compound & space group & theory & remark & result \\
\hline
rhombohedral Al₈C₃N₄ & R3̄m & HSE06 & - & density of states within about 0.4 eV of the Fermi level 0.065 states/eV per atom \\
orthorhombic Ta₄Mo₂Zn₃Ga & Amm2 & r2SCAN & doubtful & density 12.44 g/cm³; mean distance to the nearest neighbour 2.503 Å \\